First-principles data

Formula, Case, Method, Remark, ¹¹⁵In NMR quadrupolar coupling parameter C_Q [MHz]
amorphous InGaZnO4 of low density (5.24 g/cm³), "In atom (bonded to 5 O; 3.38 Å from the defect) at interstitial H (charge +1; as a hydroxyl; nearest metals Ga at 2.5 Å, Zn at 2.5 Å, Zn at 2.9 Å, In at 3.1 Å and In at 3.4 Å)", LAK on r²SCAN geometries, "such values missed their lab check, which had only other elements; a learned potential made the glass", -363